Computed values

According to LDA, ordered P2Se0.5S0.5 in P-1 (remark: doubtful: it relaxed to a cell whose proportions differ from the given one's by over 8%) has an energy of mixing ΔE_mix (reference states: P2Se and P2S, both in space group C2/m) of -1.889 meV per atom.